crystal, space group, functional, net spin moment [μ_B/atom]
Ba3In2, "I4/mmm, No. 139", r2SCAN, 0.00